compound & space group & theory & remark & result \\
\hline
tetragonal MgAs$_4$(101) grown on trigonal SrGeTeO$_6$(11$\bar{2}$0) & - & r2SCAN+rVV10 & - & work of separation 1.45 J/m2; shortest distance across the interface 1.75 Å; interface dipole potential step ΔV -0.632 eV \\
hexagonal YSi$_2$(10$\bar{1}$0)/cubic SnF$_3$(100) stack, fit 2 & - & r2SCAN+rVV10 with HSE06 band edges & this method failed a lab check: a barrier's change between two metals on one substrate & n-SBH 1.05 eV; p-SBH 2.92 eV \\
Ca$_3$Ti/a-HfO$_2$ interface & - & r2SCAN & a learned potential made the glass & Φ$_m$ of the separated electrode 2.92 eV \\
Re(0001) on top of Y$_2$SiO$_5$(001) & - & r2SCAN+rVV10 & this method failed a lab check: a work of adhesion's change between two substrates & work of separation 1.26 J/m2; work of adhesion W$_{ad}$ (at most 2γ_metal) 1.26 J/m2; contact angle 127 deg \\
face-centered cubic Al(111) grown on rhombohedral RbDyO$_2$(10$\bar{1}$4), fit 3 & - & r2SCAN+rVV10 & - & shortest distance across the interface 1.84 Å; interface dipole potential step ΔV 3.38 eV \\
face-centered cubic Pt(100) grown on orthorhombic ZrPtGe(100) & - & r2SCAN+rVV10 & - & work of separation 5.51 J/m2; shortest distance across the interface 2.50 Å; ΔΦ (film relative to the substrate) 2.15 eV \\
hexagonal MoTe$_2$(0001) with a rhombohedral TlBiS$_2$(0001) overlayer & - & r2SCAN+rVV10 with HSE06 band edges & - & valence band offset (film relative to the substrate) 0.840 eV; conduction band offset (film relative to the substrate) 0.0284 eV \\
hexagonal Hf(0001) grown on cubic LaPt$_2$(111) & - & r2SCAN+rVV10 & - & work of separation 3.44 J/m2; shortest distance across the interface 2.74 Å; ΔΦ (film relative to the substrate) 0.711 eV \\
Ta(110) on top of brookite-type TiO$_2$(001) & - & r2SCAN+rVV10 & - & interface spacing 1.57 Å \\
cubic BaSnO$_3$(110) with an orthorhombic GdAlO$_3$(100) overlayer & - & r2SCAN+rVV10 with HSE06 band edges & 4f levels left out & valence band offset (film relative to the substrate) 0.563 eV; conduction band offset (film relative to the substrate) 4.81 eV \\
La$_8$Ge$_5$S & No. 82 & r2SCAN & - & enthalpy of formation -1.12 eV per atom \\
rhombohedral Bi$_2$Te$_3$(0001) with a monoclinic In$_6$S$_7$(001) overlayer & - & r2SCAN+rVV10 with HSE06 band edges & - & valence band offset (film relative to the substrate) -0.0726 eV; conduction band offset (film relative to the substrate) 0.371 eV \\
cubic LiCl(100) grown on orthorhombic SrSnO$_3$(101), fit 2 & - & r2SCAN+rVV10 & - & work of separation 0.818 J/m2; shortest distance across the interface 1.89 Å; interface dipole potential step ΔV -0.0926 eV \\
trigonal SrMg$_2$Sb$_2$(0001) grown on tetragonal ZnSnP$_2$(110) & - & r2SCAN+rVV10 & - & work of separation 0.830 J/m2; shortest distance across the interface 2.45 Å; interface dipole potential step ΔV -1.22 eV \\
TiO$_2$(100) [P4$_2$/mnm] with a tetragonal GeO$_2$(100) overlayer & - & r2SCAN+rVV10 with HSE06 band edges & - & valence band offset (film relative to the substrate) -0.181 eV; conduction band offset (film relative to the substrate) 0.194 eV \\
fcc Cu(111) grown on rhombohedral LiNbO$_3$(11$\bar{2}$0) & - & r2SCAN+rVV10 & this method failed a lab check: work of separation & work of separation 0.926 J/m2 \\
Ni(001) on top of SrSnO$_3$(001) & - & r2SCAN+rVV10 with HSE06 band edges & - & n-SBH 0.428 eV \\
α-Tl(10$\bar{1}$0) grown on low-pressure Mg$_3$BN$_3$(10$\bar{1}$0) & - & r2SCAN+rVV10 & this method failed a lab check: work of separation & work of separation 0.790 J/m2 \\
AgMo/a-HfSiO$_4$ interface & - & r2SCAN with HSE06 band edges & a learned potential made the glass; doubtful & p-SBH 4.75 eV \\
cubic LaNi$_2$(110)/cubic Y$_2$O$_3$(110) stack & - & r2SCAN+rVV10 with HSE06 band edges & this method failed a lab check: a barrier's change between two metals on one substrate & n-SBH 1.36 eV; p-SBH 4.32 eV \\
PbSb2O6 & P-31m & r2SCAN & - & work of adhesion W$_{ad}$ on Ag(001) (r2SCAN) 0.14 J/m2; r²SCAN-calculated excess energy per unit area of the interface with Ag(001) 1.28 J/m2; wetting ratio W$_{ad}$/2γ with Ag(001) (r²SCAN) 0.07 \\
face-centered cubic Pt(100) grown on tetragonal Ba$_4$Sb$_2$O(001) & - & r2SCAN+rVV10 & - & shortest distance across the interface 2.63 Å; interface dipole potential step ΔV 3.16 eV \\
junction between Al$_{0.4375}$Ga$_{0.5625}$As$_{0.9375}$Sb$_{0.0625}$ and AlGaAs (Al content 43.75%), coherently strained to (001)-oriented Al$_{0.3125}$Ga$_{0.6875}$As & - & HSE06+SOC & - & conduction band offset (second layer relative to the first layer) 0.0156 eV; valence band offset (first layer relative to the second layer) 0.134 eV; calculated energy gap of the first layer 1.76 eV; calculated energy gap of the second layer 1.91 eV \\
RbLaNb2O7 & P4/mmm & an optimally tuned hybrid (PBE-based, with a spin-orbit correction) & - & calculated smallest vertical gap minus fundamental gap at the optimally tuned hybrid level 0.20 eV \\
body-centered cubic Mo(110)/cubic ZrO$_2$(111) stack & - & r2SCAN+rVV10 with HSE06 band edges & this method failed a lab check: a barrier's change between two metals on one substrate & n-SBH 1.24 eV; p-SBH 3.75 eV \\
NaNi$_4$Zn$_8$ & No. 139 & r2SCAN & - & ρ 7.32 g/cm3; energy above the lowest-energy combination of other phases 17 meV atom⁻¹; cohesive energy per atom 2.61 eV per atom; DOS at E$_F$ 0.37 per eV per atom \\
tetragonal Mo$_2$N(001) grown on cubic CdS(100) & - & r2SCAN+rVV10 & - & shortest distance across the interface 2.55 Å; interface dipole potential step ΔV -2.37 eV \\
palmierite-type Ba$_3$V$_2$O$_8$(0001) with a trigonal MgAl$_2$C$_2$(0001) overlayer & - & r2SCAN+rVV10 with HSE06 band edges & - & valence band offset (film relative to the substrate) 4.70 eV; conduction band offset (film relative to the substrate) 1.89 eV \\
Co(10$\bar{1}$0) contact to monolayer GeSe & - & r2SCAN+rVV10 with HSE06 band edges & the sheet didn't stay whole; this method failed a lab check: a barrier's change between two contacts, against spectra & n-SBH 1.04 eV; p-SBH 0.830 eV \\
cubic InAs(110) grown on rhombohedral MgPSe$_3$(0001) & - & r2SCAN+rVV10 & - & work of separation 0.201 J/m2; shortest distance across the interface 3.58 Å; interface dipole potential step ΔV 0.148 eV \\
monoclinic As$_2$Te$_3$(201) with a cubic GaSb(110) overlayer & - & r2SCAN+rVV10 with HSE06 band edges & - & valence band offset (film relative to the substrate) 0.669 eV; conduction band offset (film relative to the substrate) 0.618 eV \\
cubic AlP(100) grown on hexagonal ZnO(11$\bar{2}$0) & - & r2SCAN+rVV10 & - & work of separation 2.88 J/m2; shortest distance across the interface 1.79 Å; interface dipole potential step ΔV 1.72 eV \\